DFT results

Task: estimate the DFT-PBEsol result for magnesium zinc oxide (Mg2ZnO3) (I4/mmm).
Answer: theoretical VBM–CBM gap 2.33 eV

Task: estimate the DFT-PBEsol result for potassium cobalt selenide (KCoSe2) (R3m).
Answer: theoretical VBM–CBM gap 0.49 eV

Q: What does optPBE-vdW give for Rb2HOCl (P2_1/m)?
A: The theoretical VBM–CBM gap is 3.54 eV.

Task: estimate the DFT-HSE06 result for scandium gallium carbide (Sc3GaC) (P6_3/mmc).
Answer: theoretical VBM–CBM gap 0.00 eV

Q: What does DFT-HSE06 give for ordered Ga0.5Al0.5N (R-3m) (P = 8 GPa)?
A: The theoretical VBM–CBM gap is 4.06 eV.

Q: What does TPSSh give for KHBr2 (R-3m) (-3.6% strain applied along the [1-100] axis)?
A: The theoretical VBM–CBM gap is 5.52 eV.

Task: estimate the rev-vdW-DF2 result for ordered SnS1.5Te0.5 (P-3m1) (+1% (0001) biaxial strain).
Answer: theoretical VBM–CBM gap 0.31 eV

Task: estimate the DFT-PBEsol result for BaNa2SnS2Se2 (C2).
Answer: theoretical VBM–CBM gap 2.01 eV

Task: estimate the PBEsol+DMFT result for manganese iron copper nitride (MnFe2CuN) (P4/mmm).
Answer: theoretical VBM–CBM gap 0.00 eV

Task: estimate the HISS result for Pd9In2Sn intermetallic (P-3m1).
Answer: theoretical VBM–CBM gap 0.00 eV

Q: What does DFT-HSE06 give for CdSnSiO5 (C2/c)?
A: The theoretical VBM–CBM gap is 4.20 eV.

Task: estimate the WC result for titanium silicide (TiSi2) (P2_1/m).
Answer: theoretical VBM–CBM gap 0.00 eV
Measurements on TiSi2 (ε) find a band gap of 0 eV (metallic, no gap).

Task: estimate the DFT-HSE06 result for strontium manganese oxide (Sr3Mn2O8) (R-3m).
Answer: theoretical VBM–CBM gap 3.36 eV

Q: What does DFT-r2SCAN give for ordered W0.8Mo0.2 (Fmmm) (+2.4% axial strain along [010] at fixed cross-section)?
A: The theoretical VBM–CBM gap is 0.00 eV.

Q: What does GLLB-SC give for GeSi2 (I4_1/amd) (-1% strain applied along the [100] axis)?
A: The theoretical VBM–CBM gap is 0.78 eV.

Task: estimate the r2SCAN0 result for Al3P2Sb (P3m1) (-2.4% strain applied along the [11-20] axis).
Answer: theoretical VBM–CBM gap 1.35 eV